compound & space group & case & method & remark & result \\
\hline
α-cristobalite SiO2(101) surface with 4.9 single silanol groups per nm² & - & band of the rock of CH2 bonded to C and Zn (mixed with the rock of CH3 bonded to C; one mode per cell) at the reacting site after the step Hf-O-H* + ZnEt2 → Hf-O-ZnEt* + C2H6 (earlier: HfCl4 binds at O-H and loses Cl as HCl, then H2O replaces the grafted group's Cl with OH, releasing HCl (three times)), in-plane cell area of 1.6 nm² & rev-vdW-DF2 & such values missed their lab check in r2SCAN+rVV10; the product may have lower forms & harmonic vibrational frequency 635 cm^-1 \\
MoSi2 & I4/mmm & O diffusing interstitially, highest-energy transition state of (001) in-plane migration, O with 2 Si and 1 Mo neighbors & r2SCAN meta-GGA & - & shortest O-Si interatomic distance 1.68 Å; shortest O-Mo interatomic distance 2.04 Å; distance from O to the nearest ideal Si lattice site 1.29 Å; O jump distance 1.45 Å \\
amorphous-phase Ga2O3 & - & Ga atom (with a share of the trapped electrons; neighbours O at 1.87, 1.91, 1.96 and 1.99 Å; nearest metal Ga at 2.64 Å; 1.67 Å from the defect) at an O vacancy (charge 0; the missing O was bonded to 3 Ga; nearest metals Ga at 1.7 Å, Ga at 1.7 Å, Ga at 2.1 Å, Ga at 3.1 Å and Ga at 3.2 Å) & r2SCAN meta-GGA & such values missed their lab check; a learned potential made the glass & nuclear quadrupole coupling constant C_Q of ⁷¹Ga 23.9 MHz; asymmetry ηQ of the quadrupole coupling tensor 0.80 \\
outward migration of atomic fluorine at the scandium-terminated (010) surface of ScSi & - & c < a < b axes, F loading 1.7 atoms/nm², from the preferred subsurface site (depth 0–2.15 Å) out to the preferred surface site & r2SCAN+rVV10 on rescaled rev-vdW-DF2 geometries & not checked against measurements; run without spin, though it may be magnetic; metastable, as a structure with a displaced host atom lies lower; a lower minimum on the inner side makes the barrier from there higher; the saddle leads to a state with a displaced host atom & overall barrier height excluding zero-point energy 0.27 eV \\
clean α-Al2O3(1-102) surface & - & etch step (*F)2(*O)(*OH)2AlF → the surface without it + AlF3(g) (AlF3 leaving; once the site has reacted with 3 HF), simulation cell of 1.22 nm² & RPBE//r2SCAN+rVV10 & not checked against measurements; it's only for a move to another site; the saddle may be that of another motion & activation energy 1.96 eV; activation energy Ea of the reverse reaction from an intermediate 2.18 eV \\
Cu & Fm-3m & ordered alloy formed by replacing 1 out of every 16 Cu atoms with Pd, Cu15Pd, no net charge, symmetry Im-3m, stretched along [110], other stresses zero & DFT (PBEsol) & - & true tensile stress at 10% strain 4.90 GPa \\
InMe3 adsorbed on GaN(0001), with H on three in four of the top Ga atoms & - & coverage 0.95 per nm², intact & HSE06-D3//r2SCAN+rVV10 & not checked against measurements; the slab has an unscreened polarization field; at best metastable, as a reacted form is lower in r2SCAN+rVV10; a bond of the surface opens & adsorption energy E_ads (negative = exothermic) -1.60 eV \\
single P atom on a pristine freestanding 1H-MoS2 monolayer & - & - & transition-state theory on HSE06-D3(BJ) on r2SCAN+rVV10 geometries & not checked against measurements; the atom probably desorbs more easily than it passes; rough, by a factor of ten or more; no tunnelling & log_10[k(25 °C)/s⁻¹] for crossing the sheet-penetration barrier from the site where it lands -28.2; log_10[k(400 °C)/s⁻¹] for crossing the sheet-penetration barrier from the site where it lands -6.0 \\
monoclinic HfO2 & P21/c & Sn on Hf's site next to W on Hf's site, charge +1, spin 1/2, about C1 symmetry, nucleus: W with 7 O at 1.93 to 2.21 Å, part of the defect and with the most spin & HSE06 hybrid DFT & transition-metal guests' couplings missed their lab check; much of the isotropic part may be the PAW potential's error; the PAW potential made test molecules' isotropic parts too large; the orbital term is left out, and may be large; the isotropic part lacks core polarization; in a test radical the isotropic part was over 25% off the all-electron value & tungsten-183 isotropic HFCC -178 MHz \\
Ru substituting for Co at the Σ9 (221)[1-10] symmetric tilt grain boundary of fluorite CoSi2 & - & number of solute atoms per unit GB area = 2.36 nm⁻² & r2SCAN + Landauer transport & this method missed its lab check on pure metals' clean boundaries; may not be converged & RA_doped − RA_clean -0.2 fΩ m²; area-specific resistance 1.78 fΩ m²; ⟨R⟩, average electron reflection probability 59.1 %; Landauer G/A 0.3325 ×10¹⁵ S/m² \\
rearranged form of fluorinated wurtzite ZnO(10-10), with F & - & recoil ejection of O from the surface, 1.34 nm² slab at 0 K, O launched along the outward normal from 1.73 Å below the top atom, 3 bonds to substrate Zn & r2SCAN molecular dynamics & not checked against measurements & outward E_kin of O after escape (estimate for 7.284 eV recoil) 0.17 eV; outward E_kin of O after escape (estimate for 9.672 eV recoil) 2.74 eV \\
β-Si3N4(0001) with 6.0 NH2 and 6.0 NH per nm² & - & N atom (in Cl5H5HfN3Si2; bonded to 2 H, Si and Hf; donating an H bond to Cl) of the adsorbed product of the step Hf-N-H* + Si2Cl6 → Hf-N-Si(SiCl3)Cl2* + HCl (earlier: HfCl4 binds at N-H and loses Cl as HCl, then NH3 replaces the grafted group's Cl with NH2, releasing HCl (three times); SiCl3 = trichlorosilyl), coverage 0.67 per nm² & HSE06 ΔSCF on r2SCAN+rVV10 geometries & its lab check passed, but had no case like this; the product may have lower forms & N 1s binding energy (referenced to the vacuum level of the adsorbate-free surface, calibrated to one measured line) 402.08 eV; binding energy offset of the nitrogen 1s photoemission peak from the substrate's own peak 1.64 eV \\